Calculated properties

| Compound | Symmetry | System | Functional | Result |
|---|---|---|---|---|
| delta-Pd2Al3 | - | (10-10) face, 10.9 Å thin film | r2SCAN+rVV10 | density of states within about 0.2 eV of the Fermi energy 0.348 states/eV per atom |
| 6R-TaS2 | - | Mn_{Ta} center (site 1 of 2), 1/8 substitution | HSE06 | density of states within about 0.4 eV of the Fermi energy 0.296 states/eV per atom; largest local spin magnetic moment μ_spin 4.112 μB |
| TiNb | - | slab model of the (110) surface, ≈10 Å thick, Nb → Ga substitution at the outermost Nb sites | PBEsol | electron work function 4.1 eV |
| Pt2AgIrCu4Al12 | Cm | - | HSE06 | density of states within about 0.4 eV of the Fermi energy 0.159 states/eV per atom; excess enthalpy over a mechanical mixture of P3m1 PtAgCu2Al6 and P3m1 PtIrCu2Al6 -8.695 meV per atom |